We ran HSE06 ΔSCF on r2SCAN+rVV10 geometries on a surface Si atom (bonded to 4 O, and to O of the adsorbate; 1.5 Å below the adsorbate-free surface's top heavy atom) beside intact adsorbed BuOH on dried amorphous SiO2 surface with strained, exposed Si and a free OH density of 1.4 nm⁻² (adsorption density 0.69 nm⁻²) (remark: its lab check passed, but had no case like this; one small patch, and a learned potential made the glass; the surface is metastable, as it has a lower form) and found that its core-level Si 2p3/2 binding energy (from the vacuum level of the adsorbate-free surface, calibrated to one measured line) is 109.59 eV and its core-level Si 2p3/2 binding-energy shift (relative to the substrate's own line) is 0.74 eV. When a surface Si atom (bonded to 3 Si, and to Si of the adsorbate; level with the adsorbate-free surface's top heavy atom) beside the adsorbed product of the step Si-H* + SiH2I2 → Si-SiH2I* + HI on Si(100)-(2×1):H with H–Si–Si–H dimers (adsorption density 0.85 nm⁻²) is calculated with HSE06 ΔSCF on r2SCAN+rVV10 geometries (remark: its lab check passed, but had no case like this; the product may have lower forms), the core-level Si 2p3/2 binding energy (from the vacuum level of the adsorbate-free surface, calibrated to one measured line) is 104.09 eV and the core-level Si 2p3/2 binding-energy shift (relative to the substrate's own line) is 0.17 eV.